First-principles data

At the PBEsol on HSE06 geometries level, Sc at the Hf position paired with an interstitial H atom in m-HfO2 (charge +1, spin 1/2, about C1 symmetry, nucleus: O with 3 Hf at 2.02 to 2.21 Å, 2.74 Å from the atom with the most spin) shows an isotropic ¹⁷O hyperfine coupling a of -6.31 MHz, an axial ¹⁷O hyperfine coupling b (A∥ = a + 2b) of -11.8 MHz, a quadrupole coupling eQVzz/h of ¹⁷O of -0.94 MHz and a net spin on the atom (in its Voronoi cell) of 0.075 electrons.
At the PBEsol on HSE06 geometries level, Sr on Zr's site next to Ta on Zr's site in monoclinic ZrO2 (P21/c) (charge 0, spin 1/2, about C1 symmetry, nucleus: O with 2 Zr at 2.04 to 2.10 Å, 1 O at 2.09 Å and 1 Sr at 2.38 Å, with the most spin) (remark: this charge is never the stable one) shows an isotropic ¹⁷O hyperfine coupling a of -38.2 MHz, an axial ¹⁷O hyperfine coupling b (A∥ = a + 2b) of -74.5 MHz, a quadrupole coupling eQVzz/h of ¹⁷O of -7.05 MHz and a net spin on the atom (in its Voronoi cell) of 0.475 electrons.
According to PBEsol on HSE06 geometries, Zr at the Al position paired with an interstitial H atom in α-Al2O3 (R-3c, rhombohedral) (charge +1, spin 1/2, about C1 symmetry, nucleus: O with 1 H at 1.59 Å and 4 Al at 1.90 to 2.04 Å, 1.59 Å from the atom with the most spin) (remark: this charge is never the stable one) has an isotropic ¹⁷O hyperfine coupling a of -75.1 MHz, an axial ¹⁷O hyperfine coupling b (A∥ = a + 2b) of -24.8 MHz, a quadrupole coupling eQVzz/h of ¹⁷O of 1.57 MHz and a net spin on the atom (in its Voronoi cell) of 0.150 electrons.